When In substituting for Ge (next to 1 Ge and 4 Rh) in Y2IrRh3Ge4 [C222] (1 in 12) is calculated with r2SCAN meta-GGA, the density of states within about 0.4 eV of the Fermi energy is 0.423 states/eV per atom. When the neutral point defect V_{Ge} (next to 5 Mo and 5 W) in W5Mo5Ge6 [P1] (supercell size: 32 atoms) is calculated with HSE06 hybrid DFT, the density of states within about 0.4 eV of the Fermi energy is 0.436 states/eV per atom.